First-principles data

formula, symmetry, case, functional, remark, result
step in which adsorbed TiI2 and adsorbed H react to give adsorbed TiI and adsorbed HI on N/Ti-terminated TiN(100), -, -, rev-vdW-DF2, this method puts whole depositions too far uphill, ΔE_rxn (species adsorbed separately) 2.41 eV
wurtzite Al0.67Sc0.33N alloyed with Y at 8.33% of the cation sites, -, "(0001) film, +3% biaxial strain, one Al28Sc16Y4N48 SQS, single-domain", GGA-PBEsol, not checked against measurements; functionals disagree widely, e33 4.31 C/m2
an isolated pair of neutral Cs and Os atoms, -, lowest electronic state found, scalar-relativistic r2SCAN, -, gap from the lowest to the next electron configuration found with the atoms 0.4 Å apart 0.67 eV; gap from the lowest to the next electron configuration found with the atoms 0.5 Å apart 0.96 eV; gap from the lowest to the next electron configuration found with the atoms 0.6 Å apart 0.39 eV; gap from the lowest to the next electron configuration found with the atoms 0.7 Å apart 0.75 eV; gap from the lowest to the next electron configuration found with the atoms 0.8 Å apart 0.46 eV; gap from the lowest to the next electron configuration found with the atoms 0.9 Å apart 0.92 eV
bare (0001) surface of α-Al2O3, -, "reaction MoF6 → MoF5* + F* (dissociative adsorption), surface supercell of 1.37 nm²", RPBE//r2SCAN+rVV10, r2SCAN+rVV10 missed its lab check on barriers; a barrierless path may exist; a lower path may exist; other bonds change too; the path was followed in a higher electronic state; the saddle covers only part of the step; the saddle may be that of another motion, energy barrier of the reverse step 3.16 eV
"methylated a-SiO2 representing SiOCH, with surface densities of 2.8 nm⁻² for Si-CH3 and 1.4 nm⁻² for OH", -, "reaction O-H* + AlH3(NMe3) → O-AlH2(NMe3)* + H2 (AlH3(NMe3) = trihydrido(trimethylamine)aluminium), A = 1.45 nm², P = 10 Pa", transition-state theory on optB88-vdW//r2SCAN+rVV10, r2SCAN+rVV10 missed its lab check on sticking probabilities; one patch of a glass that a learned potential made; the slab may have a lower form, "common logarithm of the net per-site reaction rate in s⁻¹ at 150 °C, competition from other reactions ignored 3.9; common logarithm of the net per-site reaction rate in s⁻¹ at 250 °C, competition from other reactions ignored 3.1; common logarithm of the net per-site reaction rate in s⁻¹ at 350 °C, competition from other reactions ignored 2.6; common logarithm of the net per-site reaction rate in s⁻¹ at 450 °C, competition from other reactions ignored 2.2"
gaseous FeH(CO)3, -, name: tricarbonylhydridoiron, ωB97X-D3(BJ), -, Fe–H separation 1.552 Å; distance from central Fe to ligand C 1.823 Å; smallest C–Fe–C bond angle 100 degrees; max. bond angle C-Fe-C 160 degrees; smallest C–Fe–H bond angle 80 degrees; largest C–Fe–H bond angle 180 degrees
uncharged aqueous species [Si(C6H4NO2)(OH)3], -, "trigonal bipyramidal, singlet, ligand bound by 1 carboxyl O and 1 ring N; ligand, in any protonation state: picolinate", B3LYP-D4/C-PCM with 12 explicit outer waters, -, average Si–O(carboxyl) bond length 1.749 Å; Si–N(ligand ring) bond length (mean) 2.031 Å; average silicon–hydroxide bond distance 1.668 Å; n_HB donated to outer-shell waters 3; H-bond count with outer waters (solute as acceptor) 5
the aqueous reaction H2O + GeCl3(OGeH3) → GeH3(OH) + GeCl3(OH), -, "undissociated molecules at 1 mol/L in pure water, no explicit solvent", PBE0-D3(BJ)/SMD//B3LYP-D4, checked against only a few measurements, Gibbs free energy of reaction at 25 °C 3.7 kJ/mol
wurtzite AlN, P6_3mc, "point defect S_N, minimum-energy configuration at every charge state", r²SCAN, not checked against measurements, "relaxation volume at charge +1, Fermi level at the top of the valence band 12.4 Å³; relaxation volume in charge state +1 with the Fermi level at the conduction band minimum 19.2 Å³; change in formation energy per unit tensile biaxial strain in the (001) plane for charge state +1 with the Fermi level at the valence band maximum -148 meV/%; rate of change of formation energy with axial tensile strain, stress applied along [100] only, charge +1, electron chemical potential at the valence band maximum -53 meV/%"
diamond cubic Si, -, "Ar_i migration, path: the lowest for long-range travel, charge 0", r²SCAN, a rival form or path lies close; this method missed its lab check, "minimum eigenvalue of ΔP_ij = P_ij(saddle) − ⟨P_ij(ground state)⟩, averaged over orientations, P being the elastic dipole tensor (positive for expansion) -14.8 eV; middle principal value of the elastic dipole difference between the transition state and the orientational average of the ground state, positive for expansion 7.1 eV; ΔP_max, largest principal elastic dipole of the transition state after subtracting the orientation-averaged ground-state dipole (positive for dilatation of the crystal) 7.1 eV"
C adatom on a freestanding h-BN monolayer, -, -, dielectric-dependent range-separated hybrid r2SCAN, -, preferred charge state when the Fermi level lies at the middle of the band gap 0.00 e; maximum stable charge state 1 e; minimum stable charge state -2 e
regular Si-O bond near the interface of HfO2/SiO2 on Si0.75Ge0.25(001) strained to Si, -, "0.5 Å into the amorphous SiO2 from interface 1, the upper (001) face of Si0.75Ge0.25 against SiO2, total charge 0, reaction: Si-O + H2O → Si-OH + H-O", HISS, one path at one site in one model; may include a change elsewhere in the stack; not checked against measurements, barrier for the forward reaction 2.84 eV
production of SH⁻ plus TeCl by dissociative attachment of a free electron to vapor-phase TeCl(SH), -, -, CCSD(T)//ωB97X-D3(BJ), not checked against measurements, thermochemical threshold E_th(0 K) -0.07 eV
gaseous MgCl(OMe), -, name: chloro(methoxo)magnesium, binary-encounter-Bethe (BEB) theory on Hartree-Fock orbitals with an ωB97M-V threshold, not checked against measurements, "k_ion (Maxwellian electrons, k_BT = 2 eV) 2.8e-16 m³/s; k_ion (Maxwellian electrons, k_BT = 3 eV) 2.3e-15 m³/s; k_ion (Maxwellian electrons, k_BT = 5 eV) 1.5e-14 m³/s; k_ion (Maxwellian electrons, k_BT = 10 eV) 7.6e-14 m³/s"
aqueous-phase reaction between CH3C(O)OOH and GeF(SiH3)3 forming CH3COOH and GeF(SiH3)2(OSiH3), -, "purely implicit solvation in pure water, undissociated molecules at 1 M", DLPNO-CCSD(T)/CBS//B3LYP-D4 plus ωB97M-V/SMD solvation, checked against only a few measurements, Gibbs free energy of reaction at 25 °C -446.5 kJ/mol
"bcc Mo(110) roughened by 0.5 monolayer of its own atoms on random lattice sites and then with 3.6 Cl atoms per nm², deposited at random and annealed", -, "arithmetic mean, n = 2 samples, simulation cell 112 Å² in area", LAK + Boltzmann transport, the same calculation in r2SCAN missed its lab check, "drift-momentum loss fraction 1 − p on electron scattering (specular = 0) 0.787; thickness-normalized surface resistivity contribution, Δρ·t per surface, thick film, current-direction average 8.57 μΩ cm nm; surface-scattering contribution to the resistivity–thickness product per surface, thick-film limit, current along [001] 10.48 μΩ cm nm; surface-scattering contribution to the resistivity–thickness product per surface, thick-film limit, current along [1-10] 6.67 μΩ cm nm"